Compound & Symmetry & System & Theory & Remark & Result \\
\hline
GePbCSn & Pmm2 & - & DFT-PBE & - & average volume per atom 24 Å³ per atom \\
NbTaNa$_{2}$O$_{6}$ & P4/m & +2% biaxial strain in the (001) plane & DFT-PBE & - & lattice strain Δd/d$_{0}$ of the (001) planes -0.513 % \\
AgF & Pm$\bar{3}$m & +2% biaxial strain in the (001) plane & DFT (LDA) & - & lowest zone-center optical phonon frequency (negative if imaginary) 153.8 cm⁻¹ \\
YGa5 & P6/mmm & - & MACE-MPA-0 (machine-learned potential) & without LO-TO splitting & ω$_{max}$(Γ) 200 cm⁻¹ \\